Computed values

crystal & system & theory & remark & result \\
\hline
V-phase Sc2AlSi2 & r2SCAN structure & LAK & - & areal ballistic conductance for transport normal to the (001) plane 0.361 ×10¹⁵ S/m²; areal ballistic conductance for transport normal to the (100) plane 0.340 ×10¹⁵ S/m²; areal ballistic conductance for transport normal to the (110) plane 0.317 ×10¹⁵ S/m²; areal ballistic conductance for transport normal to the (101) plane 0.346 ×10¹⁵ S/m²; areal ballistic conductance for transport normal to the (111) plane 0.342 ×10¹⁵ S/m² \\
amorphous InGaZnO4 generated with a cooling rate of 3 K/ps & O atom (of a hydroxyl; neighbours Zn at 1.94 Å (which has 5 O), In at 2.41 Å (5 O); H at 0.971 Å; 0.97 Å from the defect) at interstitial H (charge -1; as a hydroxyl; nearest metals Zn at 2.3 Å, Ga at 2.3 Å, In at 2.5 Å, Ga at 2.8 Å and In at 2.8 Å) & r2SCAN ΔSCF & a learned potential made the glass; it may ionize in a larger cell; metals trap two of the electrons, and in HSE06 such forms are almost never as stable as charge +1; without the cell's charged background, about 0.2 eV higher per unit of positive charge & XPS chemical shift ΔEb of the O 1s level relative to its mean in the defect-free film 0.36 eV \\
aqueous [Cu(C4H13N3)(H2O)2]²⁺ ion & square pyramidal, doublet, ligand bound by 3 amine N; ligand, in any protonation state: diethylenetriamine & ωB97M-V/SMD//B3LYP-D4 with no outer waters & - & lowest Wiberg bond order from Cu to the ligand's amine N 0.24; highest Wiberg bond order from Cu to the ligand's amine N 0.27; minimum Cu–water Wiberg bond order 0.07; maximum Cu–OH₂ Wiberg bond index 0.15 \\
elementary step Al(CH3)Cl2* + * → AlCl2* + CH3* on Mo(111) & - & harmonic transition-state theory on RPBE//rev-vdW-DF2 & - & decadic logarithm of the forward rate coefficient in s⁻¹ at 200 °C 5.8; decadic logarithm of the forward rate coefficient in s⁻¹ at 300 °C 7.0; decadic logarithm of the forward rate coefficient in s⁻¹ at 400 °C 7.8; 300 °C reverse rate constant per site at unit coverages, log10(k/s⁻¹) 7.9; log10 of the reaction probability per gas-surface collision at 300 °C 0.0 \\